Calculated properties

| crystal | space group | case | theory | remark | result |
|---|---|---|---|---|---|
| atomic Cl adsorbed on Si-terminated tetragonal MoSi2(112) precovered with 3.6 (Cp) per nm² | - | 1.65 nm² cell | r²SCAN+rVV10//rev-vdW-DF2 | the same calculation in rev-vdW-DF2 missed its lab check on clean surfaces; the search may have missed a lower arrangement of the layer; the clean surface's cell may differ in width | adsorption energy penalty vs. the clean surface (positive = weaker binding) 0.40 eV |
| polar orthorhombic (Pca21) Hf0.25Zr0.75O2 with Ga on 12.5% of the cation sites and compensating vacancies on 3.12% of the O sites | - | stress-free, one quasi-random Zr21Hf7Ga4O62 cell, single domain, axis 1 the long one and 3 along the polarization as counted from fluorite | r²SCAN+rVV10 | not checked against measurements; the polar phase is strongly distorted | e33 -1.43 C m⁻²; e31 -0.91 C m⁻²; e32 -1.97 C m⁻²; e15 -0.09 C m⁻²; e24 0.93 C m⁻² |
| non-crystalline In-Ga oxide of metal composition In:Ga = 1:1 | - | Ga atom (bonded to 5 O; 3.70 Å from the defect) at an O vacancy holding two H (charge 0; as two H on metals; the missing O was bonded to 3 Ga; nearest metals Ga at 1.6 Å, Ga at 2.1 Å, Ga at 2.4 Å, In at 3.3 Å and Ga at 3.4 Å) | HSE06 on r²SCAN geometries | such values missed their lab check; a learned potential made the glass; includes a lasting rearrangement of the glass | ⁷¹Ga quadrupolar coupling constant C_Q -27.7 MHz |
| rocksalt MgO | - | B<sub>Mg</sub>–Ti<sub>Mg</sub> center, charge +1, spin 1, about C1 symmetry, nucleus: O with 5 Mg at 2.09 to 2.13 Å and 1 Ti at 2.13 Å, 2.13 Å from the atom with the most spin | r²SCAN on HSE06 geometries | in a test radical the isotropic part was over 25% off the all-electron value | isotropic ¹⁷O hyperfine constant A<sub>iso</sub> -1.76 MHz; ¹⁷O dipolar hyperfine coupling T (A∥ = a<sub>iso</sub> + 2T) -2.36 MHz |
| β-Si<sub>3</sub>N<sub>4</sub>(0001) functionalized with NH<sub>2</sub> at 6.0/nm² and NH at 6.0/nm² | - | band of the scissor of NH2 bonded to Hf (mixed with the scissor of NH2 bonded to Hf and Si; 2 modes per cell) at the reacting site after the step N-H* + N-Hf(NH2)3* → (N)2Hf(NH2)2* + NH3 (earlier: HfCl4 binds at N-H and loses Cl as HCl, then NH3 replaces the grafted group's Cl with NH2, releasing HCl (three times)), 1.5 nm² cell | PBEsol | such values missed their lab check in r2SCAN+rVV10; the product may have lower forms | ω<sub>harm</sub> (intensity-weighted mean) 1467 cm^-1 |
| clean monoclinic ZrO<sub>2</sub>(-111) surface | - | Hf atom (bonded to 4 I, and to 2 O of the surface) of intact adsorbed HfI4, coverage 0.75 per nm² | r²SCAN+rVV10 | - | smallest bonded Hf–I distance 2.74 Å; max. Hf-I bond distance 3.01 Å; length of the shortest bond from hafnium to surface oxygen 1.97 Å; largest Hf(adsorbate)–O(surface) bond distance 2.10 Å; height above the topmost non-hydrogen atom of the adsorbate-free surface 1.4 Å |
| diffusion of the pair of substitutional Ag and a vacancy on Al sites along the Σ5 (310)[001] symmetric tilt grain boundary in CsCl-type IrAl | - | - | RPBE | not checked against measurements; a path might leave an antisite behind | ΔE<sub>m</sub> ([1-30]) 4.72 eV; lowest-direction migration energy relative to bulk -1.33 eV; migration barrier in the easiest direction minus the bulk's, plus the segregation energy -1.90 eV |
| bare monoclinic HfO2(-111) | - | surface O atom (bonded to 2 Hf, and to C of the adsorbate; level with the adsorbate-free surface's top heavy atom) beside intact adsorbed dicobalt hexacarbonyl tert-butylacetylene, coverage 0.76 per nm² | r²SCAN on r²SCAN+rVV10 geometries | at best metastable, as a reacted form is lower | atoms-in-molecules (AIM) charge on O in the ground state -1.30 e; q<sub>Bader</sub>(O) with the core hole (hole charge included) -0.78 e |
| HfB2 | P6/mmm | Ir migration by the interstitial mechanism | r2SCAN | - | q<sub>Bader</sub>(Ir) at the transition state -1.01 e; transition-state iridium magnetic moment 0 μ_B; relaxation volume ΔV<sub>rel</sub> at the transition state 28.5 Å³; shortest Ir–B separation in the transition-state geometry 2.06 Å; shortest Ir–Hf separation in the transition-state geometry 2.16 Å |
| Ru<sub>2</sub>Al<sub>3</sub> | #139 | interstitial He diffusion, in the slowest direction, along [001] | r²SCAN+rVV10 + harmonic transition-state theory on rescaled r²SCAN geometries and vibrations | not checked against measurements; most of the impurity would be trapped at vacancies, so a measured diffusivity would be lower; reaching this path from the most stable site may cost more | common logarithm of the diffusion constant in m² s⁻¹ at 100 °C -21.8; common logarithm of the diffusion constant in m² s⁻¹ at 400 °C -14.6; common logarithm of the diffusion constant in m² s⁻¹ at 800 °C -11.3; diffusion E<sub>a</sub> (local Arrhenius slope, 400 °C) 1.19 eV; log10 D<sub>0</sub> (D<sub>0</sub> in m²/s, T = 400 °C) -5.7 |
| Si–C bond scission in Si(OSiH<sub>3</sub>)(OH)<sub>2</sub>–CH<sub>3</sub> (low-k SiCOH cluster model) by HF together with H<sub>3</sub>O⁺ in water | - | 3 further explicit waters, etchant at 1 mol/L, its parts already together, associative path | ωB97M-V/SMD//B3LYP-D4 | this method missed its lab check | Gibbs energy change ΔG for forming the prereaction complex from the separated reactants at 25 °C 25.4 kJ/mol; G(TS1) − G(separated reactants) for Si–F bond formation with H transfer at 25 °C 47.7 kJ/mol; free energy of the adduct intermediate relative to the isolated reactants at 25 °C 22.4 kJ/mol; TS2 free energy relative to the reactants at infinite separation (Si-C breaking, transfer of 2 H, T = 25 °C) 157.8 kJ/mol; Gibbs free energy of the product complex relative to the separated reactants at 25 °C -84.4 kJ/mol |
| HfZrO<sub>4</sub> | #7 | La<sub>Zr</sub>–Y<sub>Hf</sub> center, polar orthorhombic phase, Hf and Zr in alternate (001) planes, charge 0 | r2SCAN | such values missed their lab check, which had only other elements | ΔE<sub>B</sub>(Zr 3d) w.r.t. perfect bulk (initial-state approx., 1 atom, 3.0 Å from defect center) 0.00 eV |
| reaction Al(EtCp)I2* → Al(EtCp)I* + I* on Al-terminated Ni2Al3(10-11) | - | - | harmonic transition-state theory on r²SCAN+rVV10//rev-vdW-DF2 | the same calculation in rev-vdW-DF2 missed its lab check on barriers; an adsorbate's ring lies on the surface, and has nearly left its metal | log10(k<sub>f</sub>/s⁻¹) at 200 °C 11.7; log10(k<sub>f</sub>/s⁻¹) at 300 °C 11.8; log10(k<sub>f</sub>/s⁻¹) at 400 °C 11.9 |
| a-InGaZnO (In:Ga:Zn = 1:3:6) | - | O atom (bonded to 1 In and 3 Zn at 1.89 to 2.23 Å), defect-free, quenched sample 5 | r2SCAN | such values missed their lab check; a learned potential made the glass | ¹⁷O C_Q -1.16 MHz; asymmetry parameter η of the electric field gradient tensor 0.82 |
| CoSi2 | Fm-3m | randomly placed Sn atoms on Si sites, 12.1 per 100 lattice sites, or 18% of the Si sites | PBEsol | - | ρ 5.97 g/cm3; ΔV/V<sub>0</sub> vs. the defect-free crystal with equal site count (uncertainty ≥ 0.5 percentage points) 9.6 % |
| Al | #225 | Br bound to a monovacancy | r2SCAN | not checked against measurements; the small cell strains the interstitial, raising its energy | log10 of the vacancy-to-host-atom ratio at which half of the bromine is trapped at 100 °C -47.3; log10 of the vacancy-to-host-atom ratio at which half of the bromine is trapped at 400 °C -26.6; log10 of the vacancy-to-host-atom ratio at which half of the bromine is trapped at 800 °C -17.0 |